Calculated properties

With rev-vdW-DF2//r²SCAN+rVV10, we obtain for the reaction O-H* + MoCp2H2 → O-MoH(C5H5)2* + H2 (MoCp2H2 = bis(cyclopentadienyl)dihydridomolybdenum) on amorphous SiO2 with 4.1×10¹⁴ OH/cm² (1.45 nm² cell) (remark: r2SCAN+rVV10 missed its lab check on barriers; a higher saddle may lie on the way; one patch of a glass that a learned potential made; the reference surface relaxed to a lower form; the slab has a lower form; the surface rearranged as it relaxed) an ETS − E(separated reactants) of 0.21 eV.
Calculations on the reaction [C2F3O2]* + Hf(NMe2)4 → NMe2* + [C2F3O2]Hf(NMe2)3* (Hf(NMe2)4 = tetrakis(dimethylamido)hafnium) at a full inhibitor layer of CF3COOH (bound by CF3COOH → C2O2F3* + ½ H2; 6.3 per nm²) on clean Ru(0001) surface (1.57 nm² cell) with optB88-vdW//r²SCAN+rVV10 (remark: not checked against measurements; from a constrained structure, not a true saddle; its electronic state is in doubt) yield an ETS − E(separated reactants) of 5.25 eV.
With HSE06-D3(BJ)//r²SCAN+rVV10, we obtain for the reaction O-[C3H9Si]* + Hf(MeCp)2Me(OMe) → O-Hf(MeCp)2(OMe)* + [C3H9Si]Me (Hf(MeCp)2Me(OMe) = methoxo(methyl)bis(methylcyclopentadienyl)hafnium) at a full inhibitor layer of (dimethylamino)trimethylsilane (bound by SiMe3(NMe2) + H* → SiC3H9* + C2H7N; 2.5 per nm²) on amorphous HfO2 with 6.7 OH per nm² (1.19 nm² cell) (remark: not checked against measurements; a higher saddle may lie on the way; a spectator ligand has slipped on or left its metal; an unconfirmed saddle; one patch of a glass that a learned potential made) an ETS − E(separated reactants) of 2.78 eV and an activation energy Ea referenced to the adsorbed state of 3.72 eV.
Calculations on the reaction [CH3O3S]* + Ru(EtCp)2 → EtCp* + [CH3O3S]Ru(EtCp) (Ru(EtCp)2 = bis(ethylcyclopentadienyl)ruthenium) at a full inhibitor layer of methanesulfonic acid (bound by MeSO3H + NH2* → CH3SO3* + NH3; 3.4 per nm²) on amorphous Si3N4, surface groups: 4.3 NH2/nm² + 4.3 NH/nm² (1.16 nm² cell) with HSE06-D3(BJ)//r²SCAN+rVV10 (remark: not checked against measurements; from a constrained structure, not a true saddle; its edge-sharing tetrahedra may be unusually reactive; one patch of a glass that a learned potential made; the slab has a lower form) yield an ETS − E(separated reactants) of 5.28 eV and an activation energy Ea referenced to the adsorbed state of 6.12 eV.